Simulation summary

| Formula | Symmetry | Case | Method | Remark | Result |
|---|---|---|---|---|---|
| gaseous TiF4(SMe2) | - | name: (dimethyl sulfide)tetrafluorotitanium | binary-encounter-Bethe (BEB) theory on G0W0 levels//ωB97X-D3(BJ) | not checked against measurements | total electron-impact ionization cross section at 100 eV 17.1 Å²; total electron-impact ionization cross section at 200 eV 14.6 Å²; total electron-impact ionization cross section at 500 eV 9.18 Å²; total electron-impact ionization cross section at 1000 eV 5.72 Å² |
| In-Zn-O in the amorphous phase (In:Zn at. ratio 1:5) | - | O vacancy with one H 2.1 Å away (charge 0; as H on metal; the missing O was bonded to 4 Zn; the metals nearest to the vacant site are Zn at 1.9 Å, Zn at 2.0 Å, Zn at 2.1 Å, Zn at 2.4 Å and Zn at 2.7 Å) | HSE | not checked against measurements; a learned potential made the glass; it may ionize in a larger cell | energy relative to the mean of the two neighbouring charge states (positive if this form is never stable) 1.07 eV |
| o-Hf0.5Zr0.5O2 layer with TiN(111) contacts on both sides and a surplus of 5.6 O atoms per nm² | - | Zr atom (bonded to 7 O at 2.00 to 2.53 Å and 1 N at 2.39 Å; bonded to the added N; 2.8 Å into the orthorhombic Hf0.5Zr0.5O2 from the electrode's outer plane that the polarization points away from) at interstitial N (1.4 Å outside the electrode's outer plane that the polarization points away from) in a stack | PBEsol ΔSCF on r2SCAN geometries | atoms' shifts narrowly missed their lab check; one small model of the interface; the oxide has a head-to-head domain wall; includes a wider rearrangement of the stack; atoms move off their sites; without the defect, a final state screened by an electron from the metal, up to 1 eV under the poorly screened one; a final state screened by an electron from the metal, up to 1 eV under the poorly screened one | core-level Zr 3d binding-energy shift (relative to the same atom without the defect) -0.32 eV; initial-state part of the Zr 3d shift (relative to the same atom without the defect) -0.58 eV; final-state (screening) part of the Zr 3d shift (relative to the same atom without the defect) 0.26 eV |
| HfO4Zr | Pc, No. 7 | O-site F complexed with O-site N, polar orthorhombic phase, Hf and Zr in alternate (001) planes, charge -1, spin 1/2, on the O site with 1 Hf and 2 Zr at a mean 2.11 Å and the O site with 2 Hf and 2 Zr at a mean 2.19 Å, about C1 symmetry, nucleus: F with 2 Zr at 2.17 to 2.33 Å and 1 Hf at 2.25 Å, part of the defect, 2.17 Å from the atom with the most spin | DD-PBE0 on HSE06 geometries | - | isotropic ¹⁹F hyperfine coupling a -3.08 MHz; axial ¹⁹F hyperfine coupling b (A∥ = a + 2b) 8.56 MHz; net spin on the atom (in its Voronoi cell) 0.017 electrons |
| the reaction Al(N(CH3)2)(Cp)* → Al(N(CH3)2)* + (Cp)* on Al/Cu-terminated θ-CuAl2(101) | - | - | rev-vdW-DF2 | this method puts whole depositions too far uphill | reaction energy (each species adsorbed separately) 0.17 eV |
| α-quartz GeO2 | - | Ge-site Al complexed with O-site N, most stable geometry for each charge state | r²SCAN | the pair may not be bound; the supercell may bias an open shell's anisotropy; not checked against measurements | lowest principal value of the elastic dipole (positive if it expands the crystal) (charge -1, Fermi level at the valence band top) -0.7 eV; middle principal value of the elastic dipole (positive if it expands the crystal) (charge -1, Fermi level at the valence band top) 0.3 eV; highest principal value of the elastic dipole (positive if it expands the crystal) (charge -1, Fermi level at the valence band top) 2.9 eV |
| In-Ga-O in the amorphous phase (In:Ga at. ratio 1:1) | - | In atom (neighbours O at 2.09, 2.10, 2.14, 2.21 and 2.30 Å; nearest metal Ga at 3.13 Å; 2.06 Å from the defect) at an O vacancy (charge +1; the missing O was bonded to 1 In and 2 Ga; nearest metals Ga at 1.6 Å, In at 2.1 Å, Ga at 2.8 Å, In at 3.4 Å and Ga at 3.5 Å) | HSE06 on r2SCAN geometries | not checked against measurements; a learned potential made the glass; this method's Ga and In couplings were 30 to 70% too small in two measured radicals; the isotropic part lacks core polarization | isotropic ¹¹⁵In hyperfine coupling 929 MHz; principal ¹¹⁵In hyperfine value (smallest in size) 885 MHz; principal ¹¹⁵In hyperfine value (middle in size) 890 MHz; principal ¹¹⁵In hyperfine value (largest in size) 1013 MHz |
| pristine Co(0001) | - | C atom (in C2H5N; bonded to 2 H and N, and to 2 Co of the surface) of the adsorbed product of the step NMe2* → MeN=CH2* + H* (earlier: NMe2 is adsorbed alone), at a coverage of 1.19/nm² | r2SCAN ΔSCF on r2SCAN+rVV10 geometries | not checked against measurements; the product may have lower forms | core-level C 1s binding-energy shift (relative to C bonded to 3 H and N in gaseous HNMe2, after adding the adsorbate-free surface's work function) -1.63 eV; initial-state part of the C 1s shift (relative to C bonded to 3 H and N in gaseous HNMe2, after adding the adsorbate-free surface's work function) 2.48 eV; final-state (screening) part of the C 1s shift (relative to C bonded to 3 H and N in gaseous HNMe2, after adding the adsorbate-free surface's work function) -4.11 eV |
| OZn | - | Zn-site Cu complexed with O-site N, most stable geometry for each charge state | HSE | not checked against measurements | relaxation volume (charge 0) 0.2 Å³; slope of the formation energy with tensile biaxial strain in the (001) plane (charge 0) -10 meV/%; slope of the formation energy with tensile strain under uniaxial stress along [100] (charge 0, minimum over orientations) -26 meV/%; slope of the formation energy with tensile strain under uniaxial stress along [100] (charge 0, maximum over orientations) 9 meV/% |
| gas-phase dissociation AlMe2(NC4H8)⁺ → AlMe2 + NC4H8⁺ (rearranged) | - | ligand: pyrrolidino | ωB97M-V//ωB97X-D3(BJ) | not checked against measurements | dissociation energy at 0 K 1.88 eV |
| the reaction MoI4* + H* → MoI3* + HI* on Si-terminated tetragonal MoSi2(112) precovered with 7.3 H per nm² | - | 1.24 nm² cell | RPBE//rev-vdW-DF2 | the surface itself rearranges; the layer rearranges into a higher form than its reference, and a lower one may exist; the clean surface was searched harder than the layer; only an estimate, as no saddle converged | energy of the transition state less that on the clean surface, both relative to the gas 2.10 eV |
| gaseous CrCpF | - | name: (cyclopentadienyl)fluorochromium | ωB97X-D3(BJ) | - | shortest Cr-C distance (center to ligand) 2.276 Å; longest Cr-C distance (center to ligand) 2.326 Å; Cr-F distance 1.823 Å; Cp-Cr-F angle 156 degrees |
| an extra Co atom in amorphous Al3O3N | - | mean over cells' lowest sites | r²SCAN | not checked against measurements; a learned potential made the glass | transition level above valence band (+3/+2) 0.40 eV; transition level above valence band (+2/+1) 1.22 eV; transition level above valence band (+1/0) 2.97 eV; transition level above valence band (0/-1) 3.55 eV |
| one W atom adsorbed on θ-TaN(0001) with NH occupying every site of the next N layer | - | - | RPBE | the same calculation in r2SCAN+rVV10 missed its lab check on metal adatoms; the adatom is metastable, as it's lower once it enters or rearranges the surface; it has partly or wholly broken a bond of the surface; an idealized termination | adsorption energy from the free atom (negative if bound) -5.533 eV |
| gaseous GeMe2(OMe) | - | name: methoxodimethylgermanium | binary-encounter-Bethe (BEB) theory on G0W0 levels//ωB97X-D3(BJ) | not checked against measurements | total electron-impact ionization cross section at 50 eV 14.4 Å²; total electron-impact ionization cross section at 70 eV 15.1 Å²; total electron-impact ionization cross section at 100 eV 14.6 Å²; total electron-impact ionization cross section at 200 eV 11.4 Å²; total electron-impact ionization cross section at 500 eV 6.65 Å²; total electron-impact ionization cross section at 1000 eV 4.01 Å² |
| free-standing (-101) slab of monoclinic (P21/c) HfO2 with 8 cation layers | - | surface loading of 3 NH3 for every 35 Å² of each face | one-shot HSE06 on r2SCAN+rVV10 orbitals and geometries | this method missed its lab check; some molecules are loosely bound and turn easily; sensitive to the arrangement of H; the k-mesh can miss a band edge | ionisation energy (from the bulk band edge, mean of both faces) 5.46 eV |